{"formula": "AgHgBr3", "sg": "Cmc21", "xc": "the RPA on parting layers (on PBEsol's orbitals, with r²SCAN+D4's spacing and relaxation)", "exfoliation energy by the RPA [meV/Å²]": 10.2}
{"formula": "monoclinic Pb2HgO2I2", "sg": "#12", "xc": "the RPA on parting layers (on PBEsol's orbitals, with r²SCAN+rVV10's spacing and relaxation)", "exfoliation energy by the RPA [meV/Å²]": 22.5}
{"formula": "LiH2SeI", "sg": "Pmma", "xc": "the RPA on parting layers (on PBEsol's orbitals, with r²SCAN+D4's spacing and relaxation)", "exfoliation energy by the RPA [meV/Å²]": 16.8}
{"formula": "BiGeTe3", "sg": "P-31m", "xc": "the RPA on parting layers (on PBEsol's orbitals, with r²SCAN+D4's spacing and relaxation)", "exfoliation energy by the RPA [meV/Å²]": 16.5}
{"formula": "rhombohedral Mn3PdO8", "sg": "#166", "xc": "the RPA on parting layers (on PBEsol's orbitals, with r²SCAN+U+rVV10's spacing and relaxation)", "exfoliation energy by the RPA [meV/Å²]": 19.7}
{"formula": "orthorhombic boron nitride", "sg": "#42", "xc": "the RPA on parting layers (on PBEsol's orbitals, with r²SCAN+D4's spacing and relaxation)", "exfoliation energy by the RPA [meV/Å²]": 15.8}
{"formula": "monoclinic AgAlP2S6", "sg": "#5", "xc": "the RPA on parting layers (on PBEsol's orbitals, with r²SCAN+D4's spacing and relaxation)", "exfoliation energy by the RPA [meV/Å²]": 14.8}